Simulation summary

ordered Mg₀.₂₅Zn₀.₇₅Te [P3m1, no. 156] | DFT (PBEsol) (remark: doubtful) | average ε∞: 8.097 | directionally averaged long-wavelength refractive index: 2.845
ScAu₃O₆ [P1̄, no. 2] | DFT (PBEsol) (remark: doubtful) | average ε∞: 7.260 | directionally averaged long-wavelength refractive index: 2.694